Calculated properties

DFT (PBEsol) run on InAuMg, (110)-cut slab, ~9 Å thick, outermost Au replaced by Ag finished: average nearest-neighbor distance = 2.731 Å, thickness d from the bottommost to the topmost atom = 6.895 Å, shortest interatomic distance between a substituted site and the remainder of the film = 2.732 Å
DFT (r2SCAN) run on parkerite-type Bi2Ni3Se2, V_Bi[0] defect (site 1 of 2), 28-atom simulation cell finished: DOS within ~0.4 eV of E_F = 0.381 states/eV per atom
DFT (r2SCAN) run on Ga5Sb2AsSe3 (Pmm2) finished: mean atomic volume = 26.9 Å3/atom
r2SCAN-L run on SnNbTe2SSe (Pm) (remark: doubtful: it includes the strain energy of another functional's geometry) finished: E_mix (ref. NbSnS3Se and NbSnTe3Se, both Pm) = 6.224 meV/atom